DFT results

[DFT (PBE)] Ruddlesden-Popper Ba2RuO4 (remark: doubtful): spin polarization near the Fermi level = -5.29 %
[PBE+U] Cr1 Cu3 F7 (space group C2/c, monoclinic): formation energy per atom = -2.05 eV per atom
[LDA (VWN)] Co2 Cu4 Pt1 (space group R3m, rhombohedral), under biaxial strain of -3.6% in the (0001) plane: D(E) averaged from about 0.2 eV below to about 0.2 eV above EF = 0.769 states/eV per atom, spin polarization near the Fermi level = -55.17 %, largest local magnetic moment (spin contribution) = 1.602 μB
[DFT (r2SCAN)] Co1 Ir3 Si4 (space group Pm, monoclinic): formation energy per atom = -0.64 eV per atom
[DFT (PBEsol)] Bi1 K1 Nb2 O6 (space group Amm2, orthorhombic): formation energy per atom = -2.23 eV per atom
[MACE-MPA-0+D3(BJ) (machine-learned potential)] C40 WSi2, (0001)-plane biaxial strain: -4.5%, cell clamped out of plane: E_strained − E_unstrained = 146.1 meV atom⁻¹, average in-plane stress (σxx + σyy)/2 (tensile > 0) = -42.37 GPa
[DFT (PBEsol)] Al1 Cu1 O6 Sn2 (space group R3, rhombohedral): mean atomic volume = 10.9 Å³/atom
[DFT (PBEsol)] HfW3Mo2N6 (space group P-3m1): D(E) averaged from about 0.4 eV below to about 0.4 eV above EF = 0.389 states/eV per atom
[DFT (PBE)] Ni1 Sb1 Sn1 Y1 (space group I-42d, tetragonal): mean atomic volume = 23.9 Å³/atom
[GW (G0W0 from PBE)] Ag3SI (space group R3): theoretical direct band gap = 1.342 eV; vs experiment: Ag3SI (α, Im-3m): optical gap 1.47 eV (298 K, quenched, photoacoustic spectroscopy)
[PET-OMat-S (machine-learned potential)] ZrSnTe4, sheet, +0.8% biaxial strain in its plane: E_strained − E_unstrained = 0.872 meV atom⁻¹, average in-plane stress σ2D (+ tensile, − compressive) = 0.352 N/m
[DFT (LDA)] Cl5 Cs3 Na2 (space group P4/mmm, tetragonal) (remark: doubtful: it includes the strain energy of another functional's geometry): formation energy per atom = -1.95 eV per atom
[DFT (PBEsol)] Sr2HfZrO6 (space group P4/mmm): lattice parameter a = 5.819 Å, cell parameter along the c axis = 4.114 Å, ρ = 6.447 g/cm³, mean NN distance = 2.223 Å, shortest bond length from Hf to its first coordination sphere = 2.047 Å, maximum distance from Hf to its first-shell neighbors = 2.057 Å
[DFT (PBEsol)] H2 K1 O3 P1 Te1 (space group Cm, monoclinic) (remark: without LO-TO splitting): top zone-centre optical mode = 2277 cm^-1
[DFT (r2SCAN)] ScTaO4 (space group I41/a), +2.25% shear strain between [110] and [001]: mean NN distance = 1.941 Å, shortest bond length from O to its first coordination sphere = 1.896 Å, maximum distance from O to its first-shell neighbors = 1.900 Å
[revTPSS] Al1 N6 Sc3 Y2 (space group Cm, monoclinic): mean atomic volume = 12.3 Å³/atom